Computed values

1. non-crystalline In–Ga–Zn oxide with [In]:[Ga]:[Zn] = 1:2:1, metal atom (of those within 4 Å) whose 1s level changes most at an O vacancy (charge +2): r2SCAN ΔSCF (remark: not checked against measurements; a learned potential made the glass; some sites aren't minima in HSE06; some sites include a lasting rearrangement of the glass) Ga 2p XPS BE shift variability between sites where the probed atom is Ga (1 SD, n = 16) 0.31 eV, In 3d XPS BE shift variability between sites where the probed atom is In (1 SD, n = 6) 0.49 eV